Calculated properties

With HSE06, we obtain for a pair made of germanium on a lattice site and an interstitial copper atom (Ge<sub>Si</sub>–Cu<sub>i</sub>) in elemental silicon (Si) (net charge 0, spin state S = 1/2, defect symmetry ~C2v) (remark: probably depends on the cell's size) a spin population summed over all Cu atoms of 0.10 electrons, a spin population summed over all Ge atoms of 0.01 electrons and a spin population summed over all Si atoms of 0.89 electrons.

Calculations on the band of the symmetric C-H stretch of CH3 bonded to Si (3 modes per cell) at the reacting site after the step N-H* + SiMe3(NMe2) → N-SiMe3* + HNMe2 on GaN(10-10), with one NH2 on each top Ga and one H on each top N (1.0 nm² cell) with r2SCAN+rVV10 (remark: the product may have lower forms) yield a harmonic vibrational frequency (intensity-weighted average) of 3003 1/cm, an anharmonic wavenumber ν̃_anh (Morse approximation) of 2875 1/cm and a harmonic frequency with H replaced by D of 2157 1/cm.

Calculations on the band of the C-H stretch of CH3 bonded to N (the highest in wavenumber of 4 such; 2 modes per cell) at the reacting site after the step Ti(NMe2)4 → Ti(NMe2)3* + NMe2* on clean Ru(0001) (in-plane cell area of 1.0 nm²) with PBEsol (remark: not checked against measurements; the product may have lower forms) yield an IR band intensity per simulation cell (electric field along the surface normal) of 0.8 km/mol.

Calculations on a pair made of a vacant calcium site and a fluorine interstitial (Va<sub>Ca</sub>–F<sub>i</sub>) in cubic calcium difluoride (CaF<sub>2</sub>) (Fm-3m) (ground-state structure at each charge state q) with HSE06 (remark: the supercell may bias an open shell's anisotropy; not checked against measurements) yield a lower bound over defect orientations of the formation energy change per unit tensile biaxial strain in the (001) plane, defect charge 0 of -143 meV/%, a biaxial strain coefficient of the defect formation energy ((001) plane, tensile positive), highest value over all orientations, charge state 0 of -78 meV/%, a rate of change of the formation energy with uniaxial-stress tensile strain along [110], q = 0, lowest value over orientations of -52 meV/% and a strain derivative of the defect formation energy for uniaxial stress along [110] (tensile strain positive), charge state 0, maximum over defect orientations of -1 meV/%.

With G0W0@ωB97X-D3(BJ)//ωB97X-D3(BJ), we obtain for gaseous CuH(vtms) (name: hydrido(vinyltrimethylsilane)copper) (remark: not checked against measurements) a BE of occupied level 7 (levels counted from the highest, degeneracies grouped) of 11.3 eV, a BE of occupied level 8 (levels counted from the highest, degeneracies grouped) of 11.5 eV, a BE of occupied level 9 (levels counted from the highest, degeneracies grouped) of 12.5 eV, a BE of occupied level 10 (levels counted from the highest, degeneracies grouped) of 13.9 eV, a BE of occupied level 11 (levels counted from the highest, degeneracies grouped) of 14.2 eV and a BE of occupied level 12 (levels counted from the highest, degeneracies grouped) of 14.6 eV.

Calculations on the band of the antisymmetric C-H stretch of CH3 bonded to C (4 modes per cell) at the reacting site after the step Ru(dmbd)(CO)3 → Ru(dmbd)(CO)2* + CO (dmbd = 2,3-dimethylbutadiene) on hydroxylated α-Al2O3(0001), with 15.3 bridging OH per nm² (1.4 nm² cell) with rev-vdW-DF2 (remark: such values missed their lab check in r2SCAN+rVV10; the product may have lower forms) yield a harmonic vibrational frequency (intensity-weighted average) of 3035 1/cm.

With HSE06 on r2SCAN geometries, we obtain for an In atom (neighbours O at 2.09, 2.13, 2.15, 2.20 and 2.26 Å; nearest metal Zn at 3.15 Å; 2.28 Å from the defect) at an O vacancy with one H 2.9 Å away (charge 0; as H on metal; the missing O was bonded to 3 In and 1 Zn; the metals nearest to the vacant site are In at 2.1 Å, In at 2.2 Å, Zn at 2.3 Å, In at 2.3 Å and In at 3.6 Å) in amorphous phase of In-Ga-Zn-O with 4:1:1 cation stoichiometry (remark: not checked against measurements; a learned potential made the glass; it may ionize in a larger cell; this method's Ga and In couplings were 30 to 70% too small in two measured radicals; the isotropic part lacks core polarization; this form is never the stable one in HSE06) an a<sub>iso</sub>(¹¹⁵In) of 228 MHz, a weakest principal hyperfine coupling to the indium-115 nucleus of 222 MHz, a principal hyperfine parameter A<sub>ii</sub> of ¹¹⁵In (second largest in magnitude) of 223 MHz and a largest-magnitude eigenvalue of the In-115 hyperfine matrix of 238 MHz.

With r2SCAN ΔSCF on r2SCAN+rVV10 geometries, we obtain for a surface Ga atom (bonded to 3 As, and to O of the adsorbate; 0.6 Å below the adsorbate-free surface's top heavy atom) beside intact adsorbed HCOOH on bare In0.5Ga0.5As(110) (coverage 0.69 per nm²) (remark: its lab check passed, but had no case like this; the alloy is an ordered stand-in; its calibration, in a metal, may not carry over) a Ga 2p3/2 binding energy (referenced to the vacuum level of the adsorbate-free surface, calibrated to one measured line) of 1121.95 eV.

Calculations on (001)-oriented polar orthorhombic Hf<sub>0.5</sub>Zr<sub>0.5</sub>O<sub>2</sub> (space group Pca2_1) between short-circuited (110)-oriented molybdenum electrodes (8 cation planes, ordered alloy, bcc Mo strained to the film, abrupt single-domain model, polarization relative to cubic fluorite, pointing from bottom to top, one extra H atom between cation planes 2 and 3 from the bottom, one per 79 Å², neutral cell) with PBEsol on r2SCAN+rVV10 geometries (remark: not checked against measurements) yield an energy to add one H relative to H<sub>2</sub> at 0 K, uncorrected of 0.99 eV.

Calculations on the aqueous conversion of [Cu(C10H8N2)(H2O)4]²⁺ (octahedral, doublet, ligand bound by 2 ring N) to [Cu(C10H8N2)(H2O)3]²⁺ (square pyramidal, doublet, ligand bound by 2 ring N) (balanced by liquid water; ligand, in any protonation state: 2,2′-bipyridine) with ωB97M-V/SMD//B3LYP-D4 with no outer waters (remark: not checked against measurements) yield a standard Gibbs free energy change at 25 °C of 5.0 kJ mol⁻¹.

Calculations on cubic rhodium aluminide (RhAl) (Pm-3m) (stretched along [111], otherwise unconstrained) with RPBE (remark: the same calculation in r2SCAN missed its lab check; in r2SCAN an instability sets in before the peak) yield an ideal strength in tension (first peak of the true stress vs. strain curve) of 18.8 GPa.

Calculations on interstitial iodine diffusion in orthorhombic titanium disilicide (TiSi<sub>2</sub>) (Fddd) (at the energy minimum I displaces one Si atom and sits on its lattice site) with r2SCAN+rVV10 on rescaled r2SCAN geometries (remark: not checked against measurements; the small cell strains the interstitial, raising its energy; the small cell strains the saddle, raising its energy; one hop wasn't confirmed by a DFT saddle, so a barrier may be higher) yield a 3D migration energy barrier E<sub>m</sub> without zero-point correction of 3.19 eV and an activation energy for three-dimensional migration including r2SCAN zero-point energy of 3.18 eV.

Calculations on one F atom replacing one O atom in amorphous In-Ga-Zn oxide (In:Ga:Zn atomic ratio 1:1:2) (where the host O had one 1.97 Å bond to Zn and three bonds to In of 2.12, 2.17 and 2.30 Å) with HSE06 (relaxed in HSE06) (remark: a learned potential made the glass; not checked against measurements; one site in one model; one of its charges may have a lower form; includes a lasting rearrangement of the glass) yield a (+/-) level's depth below the conduction band minimum of -0.12 eV.

Calculations on a pair made of a substitutional arsenic impurity at the germanium site and a substitutional antimony impurity at the germanium site (AsGe–SbGe) in tetragonal germanium oxide (charge 0, atom: O with 1 Ge at 1.83 Å, 1 Sb at 1.91 Å and 1 As at 2.14 Å, 1.9 Å from the defect) with r2SCAN yield a QTAIM atomic charge of O in the ground state of -1.26 e and an O Bader charge variation ΔQ with respect to the perfect lattice of 0.03 e.

With binary-encounter-Bethe (BEB) theory on Hartree-Fock orbitals with an ωB97M-V threshold, we obtain for gaseous Mg(tBu)2 (name: bis(tert-butyl)magnesium) (remark: this method missed its lab check) a maximum total ionisation cross section by electron impact of 25.2 Å².

With r2SCAN, we obtain for a pair made of a substitutional beryllium impurity at the gallium site and a substitutional calcium impurity at the gallium site (BeGa–CaGa) in β-gallia (charge state 0, at two Ga sites coordinated by 4 O at 1.84–1.87 Å and 6 O at 1.94–2.08 Å, respectively) (remark: such values missed their lab check, which had only other elements) an initial-state shift in Ga 2p core-electron binding energy (ΔCEBE) from its perfect-crystal value, for a single atom 2.6 Å from the defect center of -0.27 eV, an initial-state shift in Ga 2p core-electron binding energy (ΔCEBE) from its perfect-crystal value, for a single atom 3.1 Å from the defect center of 0.25 eV, an initial-state shift in Ga 2p core-electron binding energy (ΔCEBE) from its perfect-crystal value, for a single atom 4.0 Å from the defect center of 0.45 eV, an initial-state shift in Ga 2p core-electron binding energy (ΔCEBE) from its perfect-crystal value, for a single atom 4.2 Å from the defect center of -0.11 eV and an initial-state shift in Ga 2p core-electron binding energy (ΔCEBE) from its perfect-crystal value, for a single atom 4.3 Å from the defect center of 0.53 eV.